DFT results

With RPBE, we obtain for CVW (space group Pmn2₁) (+1.6% [100] uniaxial strain) an electronic DOS in a window of about ±0.2 eV centered on the Fermi energy of 0.535 states/eV per atom.
With PBE+D3, we obtain for ordered Mg₀.₂₅Cd₀.₂₅Zn₀.₅Te (space group P4̄m2) a harmonic mean of the directional hole effective masses of 0.251 m0.